First-principles data

PBE0-D3(BJ)/SMD//B3LYP-D4 run on HF-induced Si–O bond scission of the Si(OH)3-OB(OH)3⁻ anion, a cluster model for borosilicate glass, in water, 3 additional explicit waters, etchant concentration 1 mol/L, associative mechanism, alternative to the lowest-energy path located (remark: this method missed its lab check) finished: overall free-energy barrier ΔG‡ (25 °C, largest climb from the reactants or any earlier minimum) = 65.4 kJ mol⁻¹
PBE0-D3(BJ)/SMD//B3LYP-D4 run on hydrolytic Si–N scission mediated by aqueous H3PO4 in a SiF3-N(SiH3)2 cluster representing silicon nitride, extra explicit waters: 3, etchant: 1 M, mechanism: associative (remark: this method missed its lab check; a lower path may exist; ωB97M-V's Si-N barriers are far below those from measured etch rates) finished: overall free-energy barrier ΔG‡ (25 °C, largest climb from the reactants or any earlier minimum) = 40.4 kJ mol⁻¹, lg(k/s⁻¹) per bond from Eyring theory at 25 °C and c(etchant) = 1 mol/L = 5.7
r2SCAN-D4/SMD//B3LYP-D4 run on silicon–nitrogen bond rupture in a cluster model of polysilazane or hydrogen-rich nitride, SiH(NH2)2-NHSiH3, through acid hydrolysis with the H3O⁺ ion in aqueous media, extra explicit waters: 3, etchant: 1 M, mechanism: associative (remark: this method missed its lab check; probably overstates the barrier, as another protonated group would leave first; another path, with a much lower barrier, may be taken instead; ωB97M-V's Si-N barriers are far below those from measured etch rates) finished: overall free-energy barrier ΔG‡ (25 °C, largest climb from the reactants or any earlier minimum) = 45.2 kJ mol⁻¹, lg(k/s⁻¹) per bond from Eyring theory at 25 °C and c(etchant) = 1 mol/L = 4.9
PBE0-D3(BJ)/SMD//B3LYP-D4 run on Ge-H oxidation step for SiGe in aqueous PAA (peracetic acid) modeled with the GeH(SiH3)F-H cluster, stepwise oxidation mechanism, 3 additional explicit waters, etchant concentration 1 mol/L (remark: this method missed its lab check; B3LYP-D4 and ωB97M-V disagree, so the saddle may be misplaced; ωB97M-V's barriers for Ge and SiGe are far above those from measured etch rates) finished: overall free-energy barrier ΔG‡ (25 °C, largest climb from the reactants or any earlier minimum) = 102.0 kJ mol⁻¹, lg(k/s⁻¹) per bond from Eyring theory at 25 °C and c(etchant) = 1 mol/L = -5.1